transition-state theory on r²SCAN+rVV10 predicts that one triplet O2 molecule in TiSi<sub>2</sub>O<sub>6</sub> glass (at one cell's bottleneck, in a ring of 3 Ti, 4 Si and 7 O atoms, centred 1.98 Å from the nearest atom of the undisturbed glass, closest contact O to O 2.39 Å) (remark: not checked against measurements; a learned potential made the glass; the search can miss sites where the gas takes an electron or reacts; uncertain by an order of magnitude or more; a real film may be far more permeable) has a log10 of the permeability in mol/(m s Pa) (that cell's, dilute gas, 25 °C) of -24.8, a log10 of the permeability in mol/(m s Pa) (that cell's, dilute gas, 200 °C) of -21.2, a log10 of the permeability in mol/(m s Pa) (that cell's, dilute gas, 400 °C) of -19.3 and a log10 of the permeability in mol/(m s Pa) (that cell's, dilute gas, 900 °C) of -17.3.